Computed values

| Compound | Space group | Theory | Remark | Formation energy referenced to the I4/mmm phases of W2IrCu and Mo2IrCu [meV per atom] |
|---|---|---|---|---|
| ordered Mo1.5W0.5IrCu | C222 | TM | doubtful: it includes the strain energy of another functional's geometry | -2.618 |